* free pair of neutral carbon and rhenium atoms, lowest state found, referenced to the free atoms: scalar-relativistic LDA (remark: not checked against measurements; lacks spin-orbit coupling, which matters here) interaction energy (0.8 Å apart) 120.8 eV, interaction energy (0.9 Å apart) 67.72 eV, interaction energy (1 Å apart) 36.29 eV, interaction energy (1.1 Å apart) 17.43 eV, interaction energy (1.2 Å apart) 6.121 eV, interaction energy (1.3 Å apart) -0.638 eV
* α-PbO2-type TiO2 with 1 Ca substituted for Ti and 1 O vacancy per 16 formula units, most stable arrangement identified, P1 cell fully relaxed at 0 GPa: r²SCAN+rVV10 (remark: not checked against measurements; the α-PbO2-type cell is partly reconstructed; the α-PbO2-type cell's phonons weren't tested) shortest lattice constant 4.557 Å, middle lattice constant 4.928 Å, longest lattice constant 5.491 Å, volume per formula unit 30.83 Å³, largest displacement from an ideal site 0.41 Å
* rutile tin dioxide, substitutional Zn impurity at the Sn site, q = -2, w/o free-carrier scattering, directional avg.: PBEsol (partly with r²SCAN force constants) + T-matrix and Boltzmann transport (remark: the same calculation in r2SCAN missed its lab check on dopants that give free carriers; the defect's scattering is probably a little low; the change in the bonds probably reaches beyond the atoms calculated) threshold defect concentration (lowering the lattice thermal conductivity at 300 K by 10%) 5.6e+19 cm⁻³, threshold defect concentration (lowering the lattice thermal conductivity at 300 K by 50%) 7.6e+20 cm⁻³
* gaseous RhCl4⁻, triplet, anion of: rhodium tetrachloride: ωB97X-D3(BJ) zero-point energy 0.124 eV, lowest harmonic wavenumber 52 cm-1, highest harmonic wavenumber 376 cm-1
* clean Ti(0001), etch step CF4(g) → CF3 (on 3 Ti) + F (on 3 Ti) (CF4 breaking its C-F bond), in-plane supercell area: 1.19 nm2: transition-state theory on rev-vdW-DF2//r²SCAN+rVV10 (remark: not checked against measurements; its electronic state is in doubt; r2SCAN+rVV10's magnetism here may be an artefact) log10 of the rate of crossing the barrier in s⁻¹ (from the gas at 1 Torr, per free site, 25 °C) -4.9, log10 of the rate of crossing the barrier in s⁻¹ (from the gas at 1 Torr, per free site, 250 °C) -1.3, log10 of the rate of crossing the barrier in s⁻¹ (from the gas at 1 Torr, per free site, 600 °C) 0.8, log10 of the rate constant of crossing the barrier in s⁻¹ (from the adsorbed state, 25 °C) 3.5
* ferroelectric orthorhombic hafnium oxide, Ru at an interstitial site, in the lowest-lying minimum on its diffusion path: GGA-PBEsol (remark: a rival form or path lies close; the supercell may bias an open shell's anisotropy; not checked against measurements) lowest principal value of the elastic dipole (positive if it expands the crystal) (charge +1, Fermi level at the valence band top) 17.8 eV, middle principal value of the elastic dipole (positive if it expands the crystal) (charge +1, Fermi level at the valence band top) 19.6 eV, highest principal value of the elastic dipole (positive if it expands the crystal) (charge +1, Fermi level at the valence band top) 26.0 eV
* H-terminated 4H-SiC(0001) (one H per surface Si atom), etch step (*C)2SiF2 + HF(g) → (*C)SiF3 + *CH (HF breaking the Si-C back bond; once the site has reacted with 1 HF), lateral cell size: 0.98 nm²: r²SCAN+rVV10 (remark: on the hexagonally stacked one of this polytype's two terraces; charges from the smooth valence density) total Bader charge of the atoms that came from the gas (at the transition state) -0.25 e
* intermediate in the aqueous cleavage of the Si-O bond of Si(OSiH3)2(OH)-OSiH3 (a cluster model of SiO2) by water (helped by H3PO4), 3 further explicit waters, etchant at 1 mol/L, associative path; at this point: adduct: B3LYP-D4/C-PCM Si-O distance (bond to the leaving group) 1.644 Å